DFT results

SrBaSbI (space group R3m)
functional: SevenNet-0 (machine-learned potential)
formation energy from the elements: -1.42 eV/atom

BSiSbN4 (space group R3)
functional: PET-MAD-S 1.6 (machine-learned potential)
formation energy from the elements: -0.42 eV/atom

HfMnC (space group P-62m)
functional: HSE06
remark: doubtful: it includes the strain energy of another functional's geometry
formation energy from the elements: 0.10 eV/atom

V3TaGe8 (space group Immm)
functional: PBEsol
formation energy from the elements: -0.24 eV/atom

InCu6Ge (space group P4/mmm)
functional: vdW-DF
remark: doubtful: it includes the strain energy of another functional's geometry
formation energy from the elements: 0.16 eV/atom

Al2Cr3MoC2 (space group P3m1)
functional: HSE06
formation energy from the elements: 0.21 eV/atom

Fe5Ge2Si (space group Fmmm)
functional: PBEsol
remark: not the ground state
formation energy from the elements: -0.20 eV/atom

FePt6Hg (space group P4/mmm)
functional: rSCAN
remark: doubtful: it includes the strain energy of another functional's geometry
formation energy from the elements: -0.14 eV/atom

PbAgLa2 (space group Fm-3m)
functional: r2SCAN
formation energy from the elements: -0.54 eV/atom

Be3Cd2O5 (space group I-4m2)
functional: MACE-MPA-0 (machine-learned potential)
formation energy from the elements: -1.98 eV/atom

Ga2Zn2S2Se3 (space group P-3m1)
functional: HSE06+D3(BJ)
formation energy from the elements: -0.76 eV/atom

Zr7HfSi8 (space group Cm)
functional: r2SCAN
formation energy from the elements: -0.97 eV/atom

Ni3CoTaZr (space group Cc)
functional: SevenNet-0 (machine-learned potential)
formation energy from the elements: -0.30 eV/atom

Zr3Hf3Ge2Si (space group P-62m)
functional: r²SCAN+rVV10
remark: doubtful: it includes the strain energy of another functional's geometry
formation energy from the elements: -0.72 eV/atom

Co3NbV2 (space group P4/mmm)
functional: r2SCAN
remark: doubtful: it relaxed to a cell whose proportions differ from the given one's by over 8%
formation energy from the elements: -0.14 eV/atom

AlZn4Pt2Si (space group P-6m2)
functional: PET-OMAD-S (machine-learned potential)
formation energy from the elements: -0.45 eV/atom

GaAlSe2Te (space group R3m)
functional: LDA
remark: doubtful: it includes the strain energy of another functional's geometry
formation energy from the elements: -0.55 eV/atom

V3Cr3Ge2 (space group R32)
functional: MACE-MPA-0 (machine-learned potential)
formation energy from the elements: -0.28 eV/atom

CuBiSeTe (space group R-3m)
functional: rev-vdW-DF2
formation energy from the elements: -0.16 eV/atom

ZnPbOTe (space group P6_3mc)
functional: r2SCAN
formation energy from the elements: -0.89 eV/atom

In2ZnCu2Se5 (space group Cm)
functional: r²SCAN+D3(BJ)-ATM
remark: doubtful: it includes the strain energy of another functional's geometry
formation energy from the elements: -0.59 eV/atom

AuHg2AlSe4 (space group I-42m)
functional: OFR2
remark: doubtful: it includes the strain energy of another functional's geometry
formation energy from the elements: -0.36 eV/atom

ZnBe2Se3 (space group Cc)
functional: LDA
remark: doubtful: it includes the strain energy of another functional's geometry
formation energy from the elements: -0.75 eV/atom

MgCaSb (space group I4/mmm)
functional: BEEF-vdW
formation energy from the elements: -0.71 eV/atom

Mg4CdZn2STe6 (space group Cm)
functional: PBEsol
formation energy from the elements: -0.67 eV/atom

Cr3NiAl4 (space group P4/mmm)
functional: PET-OMat-S (machine-learned potential)
formation energy from the elements: -0.17 eV/atom

Al2Ga4N5Sb (space group Cm)
functional: PET-OMAD-S (machine-learned potential)
remark: doubtful: it relaxed to a cell whose proportions differ from the given one's by over 8%
formation energy from the elements: -0.43 eV/atom

BiMnKCl6 (space group P312)
functional: PET-OMat-S (machine-learned potential)
formation energy from the elements: -1.47 eV/atom

SnCa3Ge5P6 (space group Cm)
functional: SCAN
remark: doubtful: it includes the strain energy of another functional's geometry
formation energy from the elements: -0.49 eV/atom

Sc5Pt4In (space group P4/mmm)
functional: vdW-DF
remark: doubtful: it includes the strain energy of another functional's geometry
formation energy from the elements: -1.12 eV/atom

Al3PtNb2 (space group R-3m)
functional: WC
remark: doubtful: it includes the strain energy of another functional's geometry
formation energy from the elements: -0.65 eV/atom

RhSrBaGe (space group R3m)
functional: SG4
formation energy from the elements: -0.50 eV/atom